formula  space group  functional  remark  formation energy per atom [eV/atom]  measured
SrZnSn2  P21/m  r2SCAN+SOC  doubtful: it includes the strain energy of another functional's geometry  -0.46  -
Zr3AlN  Cmcm  GGA-PBEsol  -  -1.07  -
CuMn2Sn2  Pmma, No. 51  GGA-PBEsol  -  0.02  -
ordered Zr0.75Ti0.25As  P3m1, No. 156  r2SCAN+SOC  doubtful: it includes the strain energy of another functional's geometry  -1.27  -
Au3Zn8  C2/m, No. 12  GGA-PBEsol  -  -0.16  -
RhAu3Cu4  C2/m  r2SCAN+SOC  doubtful: it includes the strain energy of another functional's geometry  -0.04  -
AlB7Sb8  Imm2, No. 44  LAK  doubtful: it includes the strain energy of another functional's geometry  0.48  -
Cd2BiSbAs2O10  P1  GGA-PBEsol  -  -1.35  -
ordered Cd0.25Mg0.75S0.75Se0.25  Amm2, No. 38  r²SCAN  -  -1.40  -
alpha-titanium monoxide  C2/m, No. 12  vdW-DF  doubtful: it includes the strain energy of another functional's geometry  -2.69  formation enthalpy -519.61 kJ/mol (s-A (low-temperature), 298 K)
HfAgAu3  Amm2  r²SCAN  -  -0.29  -
Rb2CaCl2I2  I4/mmm, No. 139  PET-MAD-S 1.6 (machine-learned potential)  -  -2.26  -
Ti3Ir2In3  P-62m, No. 189  PET-MAD-S 1.6 (machine-learned potential)  -  -0.60  -
La8Ag2Al  C2/m, No. 12  HSE06  doubtful: it includes the strain energy of another functional's geometry  -0.18  -
TaRuCo  P63/mmc, No. 194  BEEF-vdW  doubtful: it includes the strain energy of another functional's geometry  -0.26  -
WCo3Al2  P4/mmm, No. 123  optPBE-vdW  doubtful: it includes the strain energy of another functional's geometry  -0.39  -